According to r²SCAN+rVV10, Ti on Ni sites at the coincidence-matched interface of bilayer graphene with NiAl(110) (solute coverage of one atom per 1.04 nm², surface unit cells matched 9:20, relative rotation 30°, 0.8% and -1.2% strain on graphene) (remark: not checked against measurements; an idealized interface, with no sites tried inside the graphene) has a free surface segregation energy, bulk NiAl substitutional site → NiAl fracture surface (negative when surface-bound) of -1.02 eV. According to DFT (r2SCAN), Co substituting for Ni at the coincidence interface of NiAl(110) with Ta-terminated WC-type TaN(0001) (1.51 nm² of interface per solute atom, surface cell ratio 13:20, relative rotation 16.1°, residual TaN strain 1.5% / -0.6%) (remark: not checked against measurements; an idealized interface, with no sites tried inside the TaN; the host has moments that may be an artifact; its electronic state is unsure; the conductor would break within itself first) has a free surface segregation energy, bulk NiAl substitutional site → NiAl fracture surface (negative when surface-bound) of 0.01 eV. At the DFT (r2SCAN) level, Mo substituting for Al at the coincidence interface of NiAl(110) with N-terminated wurtzite AlN(000-1) (one solute atom per 0.93 nm², matched at 8:11 surface cells, rotated by 12.4°, AlN strained by 3.7% and -2.7%) (remark: not checked against measurements; an idealized interface, with no sites tried inside the AlN; the conductor would break within itself first) shows a free surface segregation energy, bulk NiAl substitutional site → NiAl fracture surface (negative when surface-bound) of -0.60 eV.